Compound, System, Functional, Remark, Result
the aqueous oxidation of the Si-H bond of Si(OSiH3)2(SiH3)-H (a cluster model of silicon's native oxide) by H2SO5, "3 further explicit waters, etchant at 1 mol/L, its parts already together, multistep oxidation", PBE0-D3(BJ)/SMD//B3LYP-D4, this method missed its lab check, "Gibbs free energy of association of the separated reactants into the reactant complex at 25 °C 28.1 kJ/mol; free energy of TS1 with respect to the isolated reactants at 25 °C (Si–O formation with 3 H transfers) 86.8 kJ/mol; Gibbs energy of the second transition state relative to the separated reactants, H–O forms, Si–H breaks, O–O breaks and 3 H transfers, 25 °C 101.6 kJ/mol; G(product complex) − G(separated reactants) at 25 °C -440.0 kJ/mol"
the aqueous oxidation of the Si-Si bond of Si(SiH3)2(OH)-SiH3 (a cluster model of silicon) by H2O2, "4 further explicit waters, etchant at 1 mol/L, multistep oxidation", r2SCAN-D4/SMD//B3LYP-D4, this method missed its lab check, "Gibbs free energy of association of the separated reactants into the reactant complex at 25 °C 14.9 kJ/mol; Gibbs energy of the addition intermediate at 25 °C measured from the isolated reactants 63.2 kJ/mol; Gibbs free energy of TS2 (Si–O formation, Si–Si and O–O cleavage, H transfer) relative to the separated reactants at 25 °C 59.1 kJ/mol; G(product complex) − G(separated reactants) at 25 °C -489.0 kJ/mol"
the aqueous cleavage of the Si-Ge bond of Si(OH)2F-GeH3 (a cluster model of SiGe) by HF2⁻, "3 further explicit waters, etchant at 1 mol/L, associative path", ωB97M-V/SMD//B3LYP-D4, this method missed its lab check, "Gibbs free energy of association of the separated reactants into the reactant complex at 25 °C 15.3 kJ/mol; ΔG‡(TS1) vs. separated reactants (Si–F formation, 25 °C) 28.1 kJ/mol; Gibbs free energy of the first intermediate (adduct) relative to the separated reactants at 25 °C 10.6 kJ/mol; ΔG_TS2 relative to the free reactants (Si-Ge breaking, T = 25 °C) 40.6 kJ/mol; G_rel of intermediate 2 after bond scission and attachment of a new group to the center (25 °C, reference: separated reactants) 13.4 kJ/mol; Gibbs free energy of TS3 (3 H transfers) relative to the separated reactants at 25 °C 20.2 kJ/mol"
"breaking of the Ge-O bond in a cluster model of GeO2, Ge(OH)3-OGe(OH)3, on reaction with HF in the aqueous phase", "no further explicit waters, etchant at 1 mol/L, associative path", r2SCAN-D4/SMD//B3LYP-D4, this method missed its lab check, "Gibbs free energy of association of the separated reactants into the reactant complex at 25 °C -6.3 kJ/mol; free energy of TS1 (Ge–F formation with H transfer) relative to the isolated reactants at 25 °C 41.2 kJ/mol; Gibbs energy of the addition intermediate at 25 °C measured from the isolated reactants -16.8 kJ/mol; ΔG_TS2 (Ge-O breaking + H transfer, T = 25 °C, relative to the free reactants) 47.1 kJ/mol; G(product complex) − G(separated reactants) at 25 °C -10.9 kJ/mol"
the aqueous oxidation of the Si-Si bond of SiH2(OH)-SiH3 (a cluster model of silicon) by H2SO5, "3 further explicit waters, etchant at 1 mol/L, its parts already together, multistep oxidation", r2SCAN-D4/SMD//B3LYP-D4, this method missed its lab check, Gibbs free energy of association of the separated reactants into the reactant complex at 25 °C 13.3 kJ/mol; free energy of TS1 (Si–O formation with H transfer) relative to the isolated reactants at 25 °C 53.4 kJ/mol; Gibbs energy of the addition intermediate at 25 °C measured from the isolated reactants 44.5 kJ/mol; ΔG‡ of TS2 measured from the separated reactants at 25 °C (Si–O formation with Si–Si and O–O scission and 2 H transfers) 46.5 kJ/mol; G(product complex) − G(separated reactants) at 25 °C -509.3 kJ/mol
the aqueous cleavage of the In-O bond of InF2(H2O)-OIn(OH)2(H2O) (a cluster model of In2O3) by HF, "3 further explicit waters, etchant at 1 mol/L, a path on which the metal first binds the new group", PBE0-D3(BJ)/SMD//B3LYP-D4, "this method missed its lab check; includes the metal's uptake of water; the metal may hold too few waters; forms with a further bridge, which can be much lower, were left out", "Gibbs free energy of association of the separated reactants into the reactant complex at 25 °C -67.7 kJ/mol; ΔG‡(TS1) vs. separated reactants (In–F formation, 25 °C) -27.0 kJ/mol"
H3O⁺-mediated Si–N hydrolysis in the SiN_x cluster model Si(NH2)3-NH2 in aqueous acid, "1 further explicit water, etchant at 1 mol/L, associative path", ωB97M-V/SMD//B3LYP-D4, "this method missed its lab check; with so few waters the separated reactants lie too high, so the etchant seems too reactive", "Gibbs free energy of association of the separated reactants into the reactant complex at 25 °C -49.9 kJ/mol; ΔG‡(TS1) vs. separated reactants (Si–O formation, 25 °C) -26.7 kJ/mol; Gibbs free energy of the first intermediate (adduct) relative to the separated reactants at 25 °C -32.9 kJ/mol; ΔG(TS2, 2 H transfers) vs. separated reactants at 25 °C -17.6 kJ/mol; second-intermediate free energy referenced to the free reactants (adduct, 25 °C) -113.0 kJ/mol; Gibbs free energy change from the isolated reactants to transition state 3 (silicon–nitrogen bond scission) at 25 °C -80.4 kJ/mol"
Si-N cleavage reaction in silicon nitride wet etching by aqueous OH⁻ (model cluster Si(NH2)3-NH2), "6 further explicit waters, etchant at 1 mol/L, associative path", LC-ωPBE-D3(BJ)/SMD//B3LYP-D4, this method missed its lab check, "Gibbs free energy of association of the separated reactants into the reactant complex at 25 °C 14.0 kJ/mol; ΔG‡(TS1) vs. separated reactants (Si–O formation, 25 °C) 51.4 kJ/mol; Gibbs free energy of the first intermediate (adduct) relative to the separated reactants at 25 °C 22.2 kJ/mol; second-intermediate free energy referenced to the free reactants (adduct, 25 °C) 3.3 kJ/mol; G_rel of the 3rd intermediate (adduct, T = 25 °C, zero at isolated reactants) 6.2 kJ/mol; G(product complex) − G(separated reactants) at 25 °C -49.1 kJ/mol"
oxidation by aqueous peracetic acid (PAA) of the Si-H bond in silicon modeled as a SiH(SiH3)(OH)-H cluster, "3 further explicit waters, etchant at 1 mol/L, multistep oxidation", ωB97M-V/SMD//B3LYP-D4, this method missed its lab check, "Gibbs free energy of association of the separated reactants into the reactant complex at 25 °C 18.1 kJ/mol; Gibbs free energy of the first intermediate (adduct) relative to the separated reactants at 25 °C 74.4 kJ/mol; ΔG(TS2, 2 H transfers) vs. separated reactants at 25 °C 74.5 kJ/mol; second-intermediate free energy referenced to the free reactants (adduct, 25 °C) 29.0 kJ/mol; Gibbs energy of the third transition state relative to the separated reactants (H-O forms, Si-H breaks, O-O breaks and 3 H transfers, 25 °C) 98.2 kJ/mol; G(product complex) − G(separated reactants) at 25 °C -426.1 kJ/mol"
HF-induced splitting of the Si–N bond in a water-solvated silicon nitride cluster (Si(NH2)3-NH2), "1 further explicit water, etchant at 1 mol/L, associative path", ωB97M-V/SMD//B3LYP-D4, this method missed its lab check, "Gibbs free energy of association of the separated reactants into the reactant complex at 25 °C 1.1 kJ/mol; ΔG‡(TS1) vs. separated reactants (Si–F formation, 25 °C) 13.7 kJ/mol; Gibbs free energy of the first intermediate (adduct) relative to the separated reactants at 25 °C -50.2 kJ/mol; second-intermediate free energy referenced to the free reactants (adduct, 25 °C) -50.0 kJ/mol; ΔG_TS2 relative to the free reactants (Si-N breaking, T = 25 °C) -34.7 kJ/mol; G(product complex) − G(separated reactants) at 25 °C -94.6 kJ/mol"
acid hydrolysis of the Si–O bond in the SiO2 cluster model Si(OH)2F-OSi(OH)3 by aqueous H3O⁺, "no further explicit waters, etchant at 1 mol/L, associative path", r2SCAN-D4/SMD//B3LYP-D4, "this method missed its lab check; with so few waters the separated reactants lie too high, so the etchant seems too reactive", "Gibbs free energy of association of the separated reactants into the reactant complex at 25 °C -13.6 kJ/mol; free energy of TS1 (Si–O formation with H transfer) relative to the isolated reactants at 25 °C 85.9 kJ/mol; Gibbs energy of the addition intermediate at 25 °C measured from the isolated reactants 56.8 kJ/mol; ΔG_TS2 (Si-O breaking + H transfer, T = 25 °C, relative to the free reactants) 69.7 kJ/mol; G(product complex) − G(separated reactants) at 25 °C 35.0 kJ/mol"
Si-H bond scission in Si(SiH3)F2-H by OH⁻ and N(CH3)4⁺ in aqueous solution (model of silicon), "3 further explicit waters, etchant at 1 mol/L, its parts already together, associative path", PBE0-D3(BJ)/SMD//B3LYP-D4, this method missed its lab check, "Gibbs free energy of association of the separated reactants into the reactant complex at 25 °C 26.5 kJ/mol; Gibbs free energy of the first intermediate (adduct) relative to the separated reactants at 25 °C -56.1 kJ/mol; G_rel of intermediate 2 after bond scission and attachment of a new group to the center (25 °C, reference: separated reactants) 0.0 kJ/mol; G(product complex) − G(separated reactants) at 25 °C -132.6 kJ/mol"
hydrolysis of the Si–Ge bond in the SiGe cluster model Si(GeH3)(OH)2-GeH3 by H2O in aqueous solution, "2 further explicit waters, in pure water, associative path", LC-ωPBE-D3(BJ)/SMD//B3LYP-D4, this method missed its lab check, "Gibbs free energy of association of the separated reactants into the reactant complex at 25 °C 11.8 kJ/mol; ΔG‡(TS1) vs. separated reactants (Si–O formation, 25 °C) 61.6 kJ/mol; Gibbs free energy of the first intermediate (adduct) relative to the separated reactants at 25 °C 59.5 kJ/mol; ΔG_TS2 relative to the free reactants (Si-Ge breaking, T = 25 °C) 90.9 kJ/mol; G_rel of intermediate 2 after bond scission and attachment of a new group to the center (25 °C, reference: separated reactants) 88.4 kJ/mol; free energy of the H-transfer transition state TS3 relative to the isolated reactants at 25 °C 90.5 kJ/mol"
HF2⁻-mediated In–N bond scission in the InN model cluster InCl2(H2O)-NHIn(OH)2(H2O) in water, "3 further explicit waters, etchant at 1 mol/L, a path on which the metal first binds the new group", LC-ωPBE-D3(BJ)/SMD//B3LYP-D4, "this method missed its lab check; includes the metal's uptake of water; the metal may hold too few waters; forms with a further bridge, which can be much lower, were left out", "Gibbs free energy of association of the separated reactants into the reactant complex at 25 °C -28.1 kJ/mol; ΔG‡(TS1) vs. separated reactants (In–F formation, 25 °C) -7.6 kJ/mol; Gibbs free energy change from the separated reactants to the bond-intact intermediate bearing a new non-water ligand on the metal center at 25 °C -41.7 kJ/mol; ΔG_TS2 (In-N breaking + H transfer, T = 25 °C, relative to the free reactants) 17.3 kJ/mol; G(product complex) − G(separated reactants) at 25 °C -64.7 kJ/mol"
the aqueous cleavage of the Ge-Si bond of Ge(SiH3)(OH)2-SiH3 (a cluster model of SiGe) by water, "2 further explicit waters, in pure water, direct path with no adduct", ωB97M-V/SMD//B3LYP-D4, this method missed its lab check, "Gibbs free energy of association of the separated reactants into the reactant complex at 25 °C 16.7 kJ/mol; free energy of TS1 (forming Ge-O, breaking Ge-Si) relative to isolated reactants at 25 °C 163.8 kJ/mol; Gibbs energy with respect to the infinitely separated reactants of the intermediate with the bond cleaved and a new group attached to the centre at 25 °C 158.4 kJ/mol; G(product complex) − G(separated reactants) at 25 °C -12.1 kJ/mol"
"breaking by HF2⁻ in the presence of NH4⁺, in water, of the Si-Si bond of a corner Si(OH)-Si on a ten-atom silicon cage capped with H (a (111)-face cluster model of silicon)", "3 further explicit waters, etchant at 1 mol/L, its parts already together, associative path", ωB97M-V/SMD//B3LYP-D4, this method missed its lab check, "Gibbs free energy of association of the separated reactants into the reactant complex at 25 °C 17.8 kJ/mol; ΔG‡(TS1) vs. separated reactants (Si–F formation, 25 °C) 53.4 kJ/mol; Gibbs free energy of the first intermediate (adduct) relative to the separated reactants at 25 °C 43.8 kJ/mol; G_rel of intermediate 2 after bond scission and attachment of a new group to the center (25 °C, reference: separated reactants) 56.7 kJ/mol; Gibbs free energy of TS3 (2 H transfers) relative to the separated reactants at 25 °C 75.5 kJ/mol; G(product complex) − G(separated reactants) at 25 °C -63.1 kJ/mol"
aqueous-phase silicon–nitrogen bond scission by two HF in silicon nitride modeled as the Si(NHSiH3)F2-NHSiH3 cluster, "3 further explicit waters, etchant at 1 mol/L, its parts already together, associative path", r2SCAN-D4/SMD//B3LYP-D4, this method missed its lab check, "Gibbs free energy of association of the separated reactants into the reactant complex at 25 °C 24.5 kJ/mol; free energy of TS1 (Si–F formation with H transfer) relative to the isolated reactants at 25 °C 33.9 kJ/mol; Gibbs free energy of the first intermediate (adduct) relative to the separated reactants at 25 °C 9.8 kJ/mol; second-intermediate free energy referenced to the free reactants (adduct, 25 °C) -6.9 kJ/mol; G_rel of the 3rd intermediate (adduct, T = 25 °C, zero at isolated reactants) 10.0 kJ/mol; ΔG of adduct intermediate IM4 with respect to the separate reactants at 25 °C -46.0 kJ/mol"
"breaking of the Si-N bond in a cluster model of SiCN, SiF3-NHSi(CH3)3, on reaction with HF in the aqueous phase", "3 further explicit waters, etchant at 1 mol/L, associative path", LC-ωPBE-D3(BJ)/SMD//B3LYP-D4, this method missed its lab check, "Gibbs free energy of association of the separated reactants into the reactant complex at 25 °C 30.2 kJ/mol; free energy of TS1 with respect to the isolated reactants at 25 °C (Si–F formation with 2 H transfers) 36.4 kJ/mol; Gibbs free energy of the first intermediate (adduct) relative to the separated reactants at 25 °C 7.6 kJ/mol; second-intermediate free energy referenced to the free reactants (adduct, 25 °C) -28.1 kJ/mol; Gibbs free energy of TS3 (Si-O bond formation) relative to the separated reactants at 25 °C -13.4 kJ/mol; G_rel of the 3rd intermediate (adduct, T = 25 °C, zero at isolated reactants) -53.8 kJ/mol"
aqueous cleavage of the Si-Si bond of SiH(OSiH3)(SiH3)-SiH3 (a cluster model of silicon's native oxide) by acid hydrolysis with H3O⁺, "3 further explicit waters, etchant at 1 mol/L, direct path with no adduct", LC-ωPBE-D3(BJ)/SMD//B3LYP-D4, "this method missed its lab check; probably too high, as the hydronium must stay beside the bond", "Gibbs free energy of association of the separated reactants into the reactant complex at 25 °C 42.5 kJ/mol; ΔG(separated reactants → TS, 25 °C) for concerted Si–O formation, Si–Si cleavage and 2 H transfers 172.3 kJ/mol; G(product complex) − G(separated reactants) at 25 °C -40.7 kJ/mol"
aqueous cleavage of the Ge-O bond of Ge(OH)3-OSiH3 (a cluster model of SiGe's oxide) by oxalic acid, "3 further explicit waters, etchant at 1 mol/L, associative path", PBE0-D3(BJ)/SMD//B3LYP-D4, this method missed its lab check, "Gibbs free energy of association of the separated reactants into the reactant complex at 25 °C 21.7 kJ/mol; ΔG‡(TS1) vs. separated reactants (Ge–O formation, 25 °C) 41.5 kJ/mol; Gibbs free energy of the first intermediate (adduct) relative to the separated reactants at 25 °C 37.4 kJ/mol; G(TS2) − G(separated reactants) for H transfer at 25 °C 40.5 kJ/mol; second-intermediate free energy referenced to the free reactants (adduct, 25 °C) 17.8 kJ/mol; Gibbs free energy of the third transition state (Ge–O bond formation with 3 H transfers) relative to the separated reactants at 25 °C 52.2 kJ/mol"
aqueous Zr-O scission with F⁻ as the etching species (Zr(OH)3-OZr(OH)3 cluster for ZrO2), "no further explicit waters, etchant at 1 mol/L, a path on which the metal first binds the new group", LC-ωPBE-D3(BJ)/SMD//B3LYP-D4, "this method missed its lab check; includes the metal's uptake of water; the metal may hold too few waters; with so few waters the separated reactants lie too high, so the etchant seems too reactive; forms with a further bridge, which can be much lower, were left out", "Gibbs free energy of association of the separated reactants into the reactant complex at 25 °C -41.9 kJ/mol; ΔG‡(TS1) vs. separated reactants (Zr–F formation, 25 °C) -22.1 kJ/mol; Gibbs free energy change from the separated reactants to the bond-intact intermediate bearing a new non-water ligand on the metal center at 25 °C -92.8 kJ/mol; ΔG_TS2 relative to the free reactants (Zr-O breaking, T = 25 °C) 3.2 kJ/mol; G(product complex) − G(separated reactants) at 25 °C -1.4 kJ/mol"
OH⁻-mediated Si–Ge bond scission in the SiGe model cluster SiH2(GeH3)-GeH3 in water, "1 further explicit water, etchant at 1 mol/L, associative path", DLPNO-CCSD(T)/CBS//B3LYP-D4 plus ωB97M-V/SMD solvation, "this method missed its lab check; with so few waters the separated reactants lie too high, so the etchant seems too reactive", "Gibbs free energy of association of the separated reactants into the reactant complex at 25 °C 26.7 kJ/mol; ΔG‡(TS1) vs. separated reactants (Si–O formation, 25 °C) 44.6 kJ/mol; Gibbs free energy of the first intermediate (adduct) relative to the separated reactants at 25 °C -8.5 kJ/mol; ΔG_TS2 relative to the free reactants (Si-Ge breaking, T = 25 °C) 14.6 kJ/mol; G_rel of intermediate 2 after bond scission and attachment of a new group to the center (25 °C, reference: separated reactants) -16.2 kJ/mol; free energy of the H-transfer transition state TS3 relative to the isolated reactants at 25 °C -1.4 kJ/mol"
"breaking of the Si-Ge bond in a cluster model of SiGe, SiH2(GeH3)-GeH3, on reaction with HF in the aqueous phase", "no further explicit waters, etchant at 1 mol/L, direct path with no adduct", r2SCAN-D4/SMD//B3LYP-D4, this method missed its lab check, "Gibbs free energy of association of the separated reactants into the reactant complex at 25 °C 20.2 kJ/mol; ΔG‡ relative to separated reactants (Si-F forming, Si-Ge breaking, H transfer, 25 °C) 174.1 kJ/mol; G(product complex) − G(separated reactants) at 25 °C -66.2 kJ/mol"
the aqueous cleavage of the Si-Si bond of Si(OH)3-Si(SiH3)(GeH3)2 (a cluster model of SiGe) by water, "3 further explicit waters, in pure water, associative path", ωB97M-V/SMD//B3LYP-D4, this method missed its lab check, "Gibbs free energy of association of the separated reactants into the reactant complex at 25 °C 5.0 kJ/mol; ΔG‡(TS1) vs. separated reactants (Si–O formation, 25 °C) 54.6 kJ/mol; Gibbs free energy of the first intermediate (adduct) relative to the separated reactants at 25 °C 46.7 kJ/mol; G_TS2 − ΣG(isolated reactants) at 25 °C (cleavage of the Si–Si bond and transfer of H) 83.9 kJ/mol; G_rel of intermediate 2 after bond scission and attachment of a new group to the center (25 °C, reference: separated reactants) 45.9 kJ/mol; G(product complex) − G(separated reactants) at 25 °C -87.1 kJ/mol"